Simulation summary

DFT-PBEsol gives luzonite-type InGa<sub>3</sub>As<sub>4</sub> a formation energy of -0.27 eV/atom. DFT-PBEsol gives V<sub>4</sub>GeTe<sub>8</sub> (space group F-43m, cubic) a formation energy of -0.29 eV/atom. DFT (LDA) gives CaCoGeSi<sub>2</sub> (space group I4mm, tetragonal) a formation energy of -0.60 eV/atom. BLYP gives BaLaNaS<sub>3</sub> (space group Cmcm, orthorhombic) (remark: doubtful: it includes the strain energy of another functional's geometry) a formation energy of -2.02 eV/atom. r2SCAN+SOC gives NaGeSb (space group P63mc) a formation energy of -0.25 eV/atom. DFT (LDA) gives GaSi<sub>2</sub>Ge (space group R3m, rhombohedral) a formation energy of 0.34 eV/atom. DFT (LDA) predicts that AgAlSn (space group F-43m, cubic) has a formation energy of 0.00 eV/atom. SevenNet-l3i5 (machine-learned potential) predicts that ZrTi<sub>5</sub>AgIn (space group Pmm2, orthorhombic) has a formation energy of -0.08 eV/atom. Experimentally, MgH4O2Cl2 (C2/m) has a formation enthalpy of -305.86 kcal/mol, or -1.4737 eV/atom (298 K). r2SCAN+D3(BJ) predicts that MgH<sub>4</sub>O<sub>2</sub>Cl<sub>2</sub> (space group C2/m, monoclinic) has a formation energy of -1.50 eV/atom. MACE-MPA-0 (machine-learned potential) predicts that Ag<sub>5</sub>In (space group P-62m, hexagonal) has a formation energy of -0.04 eV/atom. r2SCAN+SOC predicts that Cd<sub>2</sub>Zn<sub>3</sub>S<sub>3</sub>Te<sub>2</sub> (space group R3m, rhombohedral) (remark: doubtful: it includes the strain energy of another functional's geometry) has a formation energy of -0.68 eV/atom. PBEsol+D3(BJ) gives RbKAu2C4 (space group I4/mmm) (remark: doubtful: it includes the strain energy of another functional's geometry) a formation energy of 0.36 eV/atom. r2SCAN+SOC gives CaYSe2 (space group R-3m) a formation energy of -2.16 eV/atom. DFT-PBEsol predicts that InAl<sub>2</sub>PAs<sub>2</sub> (space group I-4m2, tetragonal) has a formation energy of -0.37 eV/atom. DFT-PBEsol gives CaMg<sub>7</sub> (space group P-6m2, hexagonal) a formation energy of 0.00 eV/atom. rev-vdW-DF2 gives BTe (space group R-3m, rhombohedral) a formation energy of 0.18 eV/atom. DFT-r2SCAN gives Cd<sub>3</sub>Zn<sub>3</sub>S<sub>5</sub>Te (space group P3m1, trigonal) a formation energy of -0.78 eV/atom. r2SCAN+SOC predicts that Al<sub>4</sub>AsBi<sub>3</sub> (space group R3m, rhombohedral) (remark: doubtful: it includes the strain energy of another functional's geometry) has a formation energy of -0.08 eV/atom. DFT (LDA) gives CoGa<sub>2</sub>Al<sub>6</sub> (space group P-62m, hexagonal) a formation energy of -0.21 eV/atom. DFT-HSE06 gives Al<sub>2</sub>B<sub>3</sub>P<sub>5</sub> (space group Imm2, orthorhombic) (remark: doubtful: it includes the strain energy of another functional's geometry) a formation energy of -0.38 eV/atom. DFT-r2SCAN gives NaCa<sub>2</sub>AgBr<sub>6</sub> (space group R3, rhombohedral) a formation energy of -1.93 eV/atom. PET-OMAD-S (machine-learned potential) predicts that Pb4MgTeSe4 (space group I4/m) has a formation energy of -0.60 eV/atom. DFT-PBEsol predicts that MgAuIn (space group F-43m, cubic) has a formation energy of -0.41 eV/atom. DFT-PBEsol gives Pb3ZnSTe3 (space group R3m) a formation energy of -0.34 eV/atom.